Computed values

Q: What does DFT (r2SCAN) give for interstitial C at the (8 -9 1 12)/(3 2 -5 -18) asymmetric grain boundary (64°) of hcp Ru (site ranked 55 of 106 by stability with a machine-learned interatomic potential (1 = most stable), 0.8 solute atoms/nm²) (remark: not checked against measurements)?
A: The segregation energy relative to the most stable bulk Ru site (negative = bound) is -0.75 eV.